Formula & Symmetry & Method & Electron effective mass [m₀] \\
\hline
AcPm$_{3}$K$_{4}$O$_{8}$ & R-3m & DFT (r2SCAN) & 0.74 \\
NiCdLi$_{2}$F$_{6}$ & R3 & r2SCAN+U & 0.59 \\
HfSe2Cl12 & Fdd2 & r2SCAN+rVV10 & 6.20 \\
C$_{11}$H$_{16}$ClNO$_{2}$ & P-1 & r2SCAN+rVV10 & 38.00 \\
SiPF & P3m1 & r2SCAN+rVV10 & 0.33 \\
Ca3YRhO6 & R-3c & DFT (r2SCAN) & 5.00 \\
Ba2As3 & P21/c & r2SCAN+rVV10 & 0.85 \\
CsLiCu2Cl4 & I222 & r2SCAN+rVV10 & 0.63 \\
C$_{4}$H$_{8}$ClLiO$_{2}$ & P2$_{1}$2$_{1}$2$_{1}$ & r2SCAN+rVV10 & 1.70 \\
ZnH$_{2}$F$_{14}$As$_{2}$ & P-1 & r2SCAN+rVV10 & 0.82 \\
CH$_{4}$LiN$_{3}$ & P2$_{1}$/c & r2SCAN+rVV10 & 0.93 \\
As$_{2}$P & P1 & DFT (r2SCAN) & 0.28 \\
C$_{20}$H$_{16}$N$_{14}$Ni & P-1 & r2SCAN+rVV10 & 12.00 \\
ScAg$_{3}$Cl$_{6}$ & R-3 & DFT (r2SCAN) & 3.50 \\
Cs2MnCl4 & P21/m & r2SCAN+U+rVV10 & 0.68 \\
C2H9N4O4P & Cc & r2SCAN+rVV10 & 4.90 \\